First-principles data

compound	space group	method	result
violet tungsten oxide	P2/m	HSE06	theoretical energy gap 0.00 eV
Pb$_{2}$MgCl$_{6}$	P4$_{2}$/mnm	r²SCAN+rVV10	m$_{e}$* in the ab plane 1.4 m₀; electron effective mass along the c axis 0.74 m₀